Calculated properties

crystal & case & theory & remark & formation energy of the +2 charge state [eV] \\
\hline
interstitial H atom in the vicinity of the a-HfO$_{2}$/a-SiO$_{2}$ interface & 4.0 Å into the amorphous HfO2 from interface 1, bonded to 1 O at charge +2, bonded to 3 Hf at charge -1, Fermi level at the VBM of amorphous HfO2, against H2 molecules & HSE06 & one site in one model; not converged with the cell's size; not checked against measurements & -3.27 \\